Compound  Space group  Theory  Remark  Energy of mixing from AuIn2 and CuIn2 in the I4/mcm structure [meV/atom]
CuAuIn4  I422  HSE06  doubtful  -8.373